DFT results

Within vdW-DF2, In2Ga2PAs3 (P3m1, No. 156) (under uniaxial strain of +1.2% in the [0001] direction) is found to have a calculated energy band gap of 0.00 eV.
Within rVV10, Bi2OSe2 (C2/m, No. 12) is found to have a calculated energy band gap of 0.63 eV.